Computed values

Within DFT (r2SCAN), an O atom (bonded to 1 In and 2 Zn; 3.42 Å from the defect) at interstitial H (charge +1; as a hydroxyl; nearest metals Zn at 2.4 Å, In at 2.5 Å, Zn at 2.6 Å, Ga at 3.3 Å and Ga at 3.7 Å) in low-density a-InGaZnO₄ model with ρ = 4.75 g·cm⁻³ (remark: not checked against measurements; a learned potential made the glass; without the cell's charged background, about 0.2 eV higher per unit of positive charge; with the core hole its sign may differ) is found to have an initial-state O 1s core-level binding energy shift relative to the O average in the defect-free film of -0.15 eV and an O 1s binding energy shift in the initial-state approximation, relative to the same atom without the defect of 0.24 eV.